Computed values

wurtzite Al0.75Sc0.25N with Lu on 12.5% of the cation sites, stress-free, one quasi-random Al30Sc12Lu6N48 cell, lowest unconstrained path found for polarization reversal in 48 formula units by HSE06 on r2SCAN+rVV10 geometries => calculated band gap (at the transition state) 3.7 eV
wurtzite AlN with Zn on 2.08% of the cation sites and O on 2.08% of the anion sites, stress-free, one quasi-random Al47ZnN47O cell by HSE06 on r2SCAN+rVV10 geometries (remark: this method missed its lab check) => calculated band gap (counting any defect levels) 5.3 eV
layered hexagonal ZnO (constrained planar) with 25% of the cations replaced by Mg in complete columns along the c axis, Zn36Mg12O48 periodic cell, no epitaxial constraint, relaxed lattice by r2SCAN+rVV10 (remark: the same calculation in HSE06 missed its lab check) => calculated band gap (counting any defect levels) 1.7 eV
wurtzite Al0.67Sc0.33N co-doped with Ca (2.08% of cation sites) and Hf (2.08% of cation sites), zero pressure, one Al30Sc16HfCaN48 SQS by HSE06 (remark: this method missed its lab check) => calculated band gap (counting any defect levels) 4.7 eV
(Zn, Hf) co-doped layered hexagonal AlN with 4.17% Zn and 4.17% Hf on the cation sites, layers held flat, zero pressure, one Al44Zn2Hf2N48 SQS by HSE06 on r2SCAN+rVV10 geometries (remark: this method missed its lab check) => calculated band gap (counting any defect levels) 4.3 eV
polar orthorhombic (Pca21) HfO2 with Ca on 3.12% of the cation sites and compensating vacancies on 1.56% of the O sites, (111) film at +1% biaxial strain, one quasi-random Hf31CaO63 cell, uniform polarization reversal with the polar and spacer layers swapping roles by HSE06 on r2SCAN+rVV10 geometries (remark: another path to the same state is lower) => calculated band gap (at the transition state) 5.5 eV
h-BN-like AlN with 16.7% Nd substitution on the cation sublattice, layers constrained to be planar, zero pressure, one Al40Nd8N48 SQS by LDA (remark: the same calculation in HSE06 missed its lab check; 4f levels left out) => calculated band gap (counting any defect levels) 1.9 eV
h-BN-like AlN with 8.33% La substitution on the cation sublattice, layers constrained to be planar, Al44La4N48 SQS supercell, one configuration, coherent with wurtzite (0001) at -1% biaxial strain by HSE06 on r2SCAN+rVV10 geometries (remark: this method missed its lab check) => calculated band gap (counting any defect levels) 3.8 eV
ZrO2:Mn (6.25 cat%) in the monoclinic P21/c phase with compensating V_O on 3.12% of sites, zero pressure, one Zr30Mn2O62 SQS by HSE06 on r2SCAN+rVV10 geometries (remark: not checked against measurements) => calculated band gap (counting any defect levels) 3.7 eV
B1-phase Al0.75Sc0.25N with Y occupying 4.17% of cation sites, zero pressure, one Al34Sc12Y2N48 SQS by r2SCAN+rVV10 (remark: the same calculation in HSE06 missed its lab check) => calculated band gap (counting any defect levels) 1.8 eV
ZrO2 in the tetragonal P42/nmc phase with 3.12% scandium and 3.12% tantalum substitution on the cation sublattice, zero pressure, one Zr30ScTaO64 SQS by r2SCAN+rVV10 (remark: not checked against measurements) => calculated band gap (counting any defect levels) 4.4 eV
wurtzite GaN alloyed with Sc at 16.7% of the cation sites, (0001) film, -1% epitaxial strain, one Ga40Sc8N48 SQS supercell by HSE06 on r2SCAN+rVV10 geometries (remark: this method missed its lab check) => calculated band gap (counting any defect levels) 3.7 eV